With HSE06 ΔSCF on r2SCAN+rVV10 geometries, we obtain for a Hf atom (in C7H11HfN; bonded to N and 5 C, and to 4 O of the surface) of the adsorbed product of the step O-H* + O-Hf(C5H5)(NMe2)2* → (O)2Hf(C5H5)(NMe2)* + HNMe2 (earlier: HfCp(NMe2)3 binds at O-H and loses NMe2 as HNMe2) on hydroxylated monoclinic HfO<sub>2</sub>(-111) surface (2.3 terminal OH/nm², 2.3 bridging OH/nm²) (adsorbed at a surface density of 0.76 × 10¹⁴ per cm²) (remark: not checked against measurements; the product may have lower forms; less sure for a transition metal in a compound) a core-level Hf 4f7/2 binding-energy shift (relative to Hf bonded to 3 N and 5 C in gaseous HfCp(NMe2)3) of 0.38 eV.